Simulation summary

[r2SCAN] 3.0×10²¹ cm⁻³ In-doped SiC (polytype 4H, P63mc, C-site dopant fraction 6.25%), neutral impurity under periodic boundary conditions, hexagonal-layer site surrounded by 4 Si, site-symmetry group 3m, cell held at the undoped r2SCAN lattice, without spin-orbit coupling (remark: not checked against measurements; another form is close in energy, and other methods may prefer it): mean energy of the In p level in the conduction band (above the valence band edge) = 3.09 eV, bottom of the In p level in the conduction band (above the valence band edge) = 2.84 eV, top of the In p level in the conduction band (above the valence band edge) = 3.50 eV, filling of the In p level in the conduction band = 0.0 %, share on In of the In p level in the conduction band = 34 %